| compound | space group | case | method | result |
|---|---|---|---|---|
| CuMgO₂ | No. 67 | under uniaxial strain of -3% in the [010] direction | r2SCAN+D3(BJ) | cell volume per atom 9.2 Å³/atom |
| In2Al2PAs3 | R3m | +3.38% shear strain between [1-100] and [11-20] | TASK | calculated Eg 1.81 eV |